Calculated properties

4H-SiC (P63mc), vanadium (V, which isn't a vacancy) on Si's site next to a vacancy of C, 4H polytype, charge +2, spin 1/2, on the hexagonal site of C and the quasi-cubic site of Si, about Cs symmetry, nucleus: V with 3 C at 1.93 to 2.06 Å, part of the defect and with the most spin by r²SCAN on HSE06 geometries (remark: transition-metal guests' couplings missed their lab check; the orbital term is left out, and may be large) → isotropic ⁵¹V hyperfine coupling constant 1.57 MHz, dipolar ⁵¹V hyperfine coupling T (A∥ = a_iso + 2T) -68.3 MHz
beta-Si3N4 (No. 176), substitutional vanadium on the Si site, charge -2, spin 3/2, about Cs symmetry, nucleus: V with 4 N at 1.98 to 2.00 Å, part of the defect and with the most spin by r²SCAN on HSE06 geometries (remark: transition-metal guests' couplings missed their lab check; the orbital term is left out, and may be large) → isotropic ⁵¹V hyperfine coupling constant -59.9 MHz, dipolar ⁵¹V hyperfine coupling T (A∥ = a_iso + 2T) -15.1 MHz
antiferrodistortive SrTiO3, substitutional vanadium on the Ti site, charge 0, spin 1/2, about C1 symmetry, nucleus: V with 6 O at 1.75 to 2.02 Å, part of the defect and with the most spin by PBEsol on HSE06 geometries (remark: transition-metal guests' couplings missed their lab check; some of the distortion may be the host's own; the orbital term is left out, and may be large) → isotropic ⁵¹V hyperfine coupling constant -90.6 MHz, dipolar ⁵¹V hyperfine coupling T (A∥ = a_iso + 2T) -78.5 MHz
m-ZrO2, substitutional vanadium on the Zr site, charge -1, spin 1, about C1 symmetry, nucleus: V with 7 O at 2.02 to 2.33 Å, part of the defect and with the most spin by DD-PBE0 on HSE06 geometries (remark: transition-metal guests' couplings missed their lab check; the orbital term is left out, and may be large) → isotropic ⁵¹V hyperfine coupling constant -139 MHz, dipolar ⁵¹V hyperfine coupling T (A∥ = a_iso + 2T) 22.4 MHz
monoclinic Ga2O3, substitutional vanadium on the Ga site, charge 0, spin 1, on the Ga site with 6 O at a mean 2.00 Å, about Cs symmetry, nucleus: V with 6 O at 1.95 to 2.09 Å, part of the defect and with the most spin by HSE (remark: transition-metal guests' couplings missed their lab check; the orbital term is left out, and may be large) → isotropic ⁵¹V hyperfine coupling constant -126 MHz, dipolar ⁵¹V hyperfine coupling T (A∥ = a_iso + 2T) 33.0 MHz
zinc-blende GaAs (F-43m), vanadium (V, which isn't a vacancy) on Ga's site, charge 0, spin 1, about Td symmetry, nucleus: V with 4 As at 2.47 Å, part of the defect and with the most spin by r²SCAN on HSE06 geometries (remark: transition-metal guests' couplings missed their lab check; the orbital term is left out, and may be large) → isotropic ⁵¹V hyperfine coupling constant 16.7 MHz, dipolar ⁵¹V hyperfine coupling T (A∥ = a_iso + 2T) 0.00 MHz